First-principles data

With DFT-r2SCAN, we obtain for an O atom (bonded to 1 In and 2 Ga; 2.90 Å from the defect) at interstitial H (charge +1; as a hydroxyl; nearest metals Ga at 2.4 Å, Ga at 2.5 Å, Ga at 2.5 Å, Ga at 2.6 Å and Zn at 2.8 Å) in low-density non-crystalline InGaZnO4 (mass density 5.24 g/cm³) (remark: not checked against measurements; a learned potential made the glass; without the cell's charged background, about 0.2 eV higher per unit of positive charge; with the core hole its sign may differ) an O 1s BE shift (initial state only) vs. mean O BE of the defect-free film of 0.10 eV and an O 1s binding energy shift in the initial-state approximation, relative to the same atom without the defect of 0.09 eV.